Calculated properties

C15H15NO4 (P-1, #2) by r2SCAN+rVV10 -> ΔE_f -0.25 eV/atom
Bi2InO4Br (P4/mmm) by r²SCAN -> ΔE_f -1.45 eV/atom